Simulation summary

alpha-AgGaO2, carriers: electrons by full matrix elements in PBEsol, on HSE06's bands -> electron mobility calculated with full electron–phonon matrix elements 310 cm² V⁻¹ s⁻¹